- HfF2(NH2)⁻(g) → HfF2⁻(g) + NH2(g): ωB97M-V//ωB97X-D3(BJ) (remark: not checked against measurements) dissociation energy (T = 0 K) 4.31 eV
- reaction Ta(NH)* → TaN* + H* on N-terminated ε-TaN(10-11): rev-vdW-DF2 (remark: this method puts whole depositions too far uphill) energy change of the surface reaction, each species adsorbed on its own -0.81 eV